Simulation summary

In2AlGa2P3S3 (Pmm2) / rSCAN (remark: doubtful: it includes the strain energy of another functional's geometry) / alloy formation enthalpy from the Pmm2 parent compounds In2Ga3P3S3 and In2Al3P3S3 9.859 meV atom⁻¹